DFT results

PBEsol predicts that the band of the symmetric Ru-C stretch of CH bonded to two C and Ru (mixed with the skeletal bend at Ru bonded to seven C and O; one mode per cell) at the reacting site before the step O-Ru(C5H5)(CO)2* + H2O → O-Ru(OH)(CO)2* + CpH (earlier: RuCpEt(CO)2 binds at O-H and loses Et as C2H6) on low-cristobalite SiO2(101) (single-silanol coverage: 4.9 nm⁻²) (cell covering 1.6 square nanometres) (remark: such values missed their lab check in r2SCAN+rVV10; less sure, as it couples to atoms that were held) has a harmonic wavenumber of 313 cm-1.
r2SCAN+rVV10 gives the band of the Si-N stretch of N bonded to two C and Si (mixed with the symmetric N-C stretch of CH3 bonded to N; one mode per cell) at the reacting site before the step O-H* + O-SiMe2(NMe2)* → (O)2SiMe2* + HNMe2 (earlier: SiMe2(NMe2)2 binds at O-H and loses NMe2 as HNMe2) on amorphous InGaZnO4 surface model (OH coverage = 6.9 nm⁻²) (cell covering 1.2 square nanometres) (remark: such values missed their lab check in r2SCAN+rVV10; one small patch, and a learned potential made the glass) a harmonic wavenumber of 608 cm-1 and a harmonic wavenumber with D in place of H of 553 cm-1.
r2SCAN+rVV10 gives a loss peak (mostly the C-H stretch of CH3 bonded to N; the 2nd highest in wavenumber of 3 such) in the infrared difference spectrum (after less before, reacting groups only, field normal to the surface, 20 cm-1 line width) of the step NMe2* → NMe* + CH3* (earlier: NMe2 is adsorbed alone) on bare Ru(0001) surface (cell covering 1.0 square nanometres) (remark: such values missed their lab check in r2SCAN+rVV10; the product may have lower forms) a harmonic wavenumber of 2808 cm-1.
PBEsol predicts that the band of the Si-N stretch of NH2 bonded to Si (one mode per cell) at the reacting site after the step N-H* + SiMe2(NMe2)2 → N-SiMe(NMe2)2* + CH4 on β-Si3N4(0001) with 6.0 NH2 and 6.0 NH per nm² (1.5 nm² cell) (remark: such values missed their lab check in r2SCAN+rVV10; the product may have lower forms) has a harmonic wavenumber of 836 cm-1.
r2SCAN+rVV10 predicts that the band of the rock of AsH2 bonded to Ge (one mode per cell) at the reacting site after the step AsH3(g) → AsH2* + H* (at the two atoms of one dimer (bare Ge and bare Ge)) on adsorbate-free Ge(001)-(2x1) (cell covering 2.6 square nanometres) (remark: the product may have lower forms) has a harmonic wavenumber of 615 cm-1 and a harmonic wavenumber with D in place of H of 440 cm-1.
PBEsol gives the band of the O-H stretch of hydrogen-bonded OH bonded to two Al (the higher in wavenumber of 2 such; one mode per cell) at the reacting site before the step O-H* + HfCl4 → O-HfCl3* + HCl on amorphous Al2O3 surface model (OH coverage = 7.2 nm⁻²) (cell covering 1.1 square nanometres) (remark: such values missed their lab check in r2SCAN+rVV10; one small patch, and a learned potential made the glass; other bonds also changed, which the equation doesn't show) a harmonic wavenumber of 3333 cm-1.
rev-vdW-DF2 predicts that the band of the skeletal bend at N bonded to two C and two Mo (mixed with the rock of CH3 bonded to N; symmetric Mo-N stretch of N bonded to two C and two Mo; one mode per cell) at the reacting site before the step NMe2* → NMe* + CH3* (earlier: NMe2 is adsorbed alone) on bare Mo(110) surface (cell covering 1.1 square nanometres) (remark: such values missed their lab check in r2SCAN+rVV10) has a harmonic wavenumber of 501 cm-1.
r2SCAN+rVV10 predicts that the band of the antisymmetric deformation of CH3 bonded to In (4 modes per cell) at the reacting site after the step O-H* + InMe3 → O-InMe2* + CH4 on hydroxylated (-111)-oriented monoclinic HfO2 surface with 2.3 × 10¹⁴ terminal and 2.3 × 10¹⁴ bridging OH per cm² (cell covering 1.3 square nanometres) (remark: such values missed their lab check in r2SCAN+rVV10; noisy force constants; the product may have lower forms) has a harmonic wavenumber (intensity-weighted mean) of 1437 cm-1 and a harmonic wavenumber with D in place of H of 1040 cm-1.
rev-vdW-DF2 predicts that the band of the rock of CH3 bonded to Si (the 3rd highest in wavenumber of 3 such; one mode per cell) at the reacting site after the step N-H* + SiMe3(NMe2) → N-SiMe3* + HNMe2 on saturated GaN(10-10) with one Ga–NH2 bond per topmost Ga and one N–H bond per topmost N (cell covering 1.0 square nanometres) (remark: the product may have lower forms) has a harmonic wavenumber of 651 cm-1.
r2SCAN gives B on Ge's site next to interstitial O in zinc-blende SiGe (F-43m) (an ordered alloy, charge -1, Cs symmetry, local vibrational mode: the 10th highest of 11, in a phonon gap) (remark: its lab check passed, but had no case like this) a harmonic wavenumber of 289 cm-1, a harmonic wavenumber (¹⁸O in place of ¹⁶O at the defect's O) of 288 cm-1, a harmonic wavenumber (¹⁰B in place of ¹¹B at the defect's B) of 290 cm-1 and a harmonic wavenumber (³⁰Si in place of ²⁸Si at a Si 2.11 Å from the defect's B) of 286 cm-1.
r2SCAN+rVV10 predicts that the band of the Ge-Si stretch of SiH3 bonded to Ge (one mode per cell) at the reacting site after the step Si2H6(g) → SiH3* + SiH3* (at two bonded surface atoms (bare Si and bare Ge)) on otherwise hydrogen-covered silicon (110) face (cell covering 1.3 square nanometres) (remark: the product may have lower forms; less sure, as it couples to atoms that were held) has a harmonic wavenumber of 338 cm-1 and a harmonic wavenumber with D in place of H of 327 cm-1.
PBEsol at r2SCAN's lattice gives a V(N)-Si(Al) pair in wurtzite aluminum nitride (P6_3mc) (charge -1, Cs symmetry, local vibrational mode: the highest of 2, mostly of atoms other than the defect's Si, in a phonon gap) (remark: its lab check passed, but had no case like this) a harmonic wavenumber of 595 cm-1.